DFT results

formula, case, theory, remark, Zn 2p BE shift vs. mean Zn BE of the defect-free film [eV]
low-density amorphous InGaZnO4 (5.24 g/cm³), "Zn atom (neighbours O at 1.96, 1.97, 1.97 and 2.00 Å; nearest metal Ga at 2.76 Å), defect-free, quenched sample 2", HSE06 ΔSCF on r²SCAN geometries, not checked against measurements; a learned potential made the glass, 0.13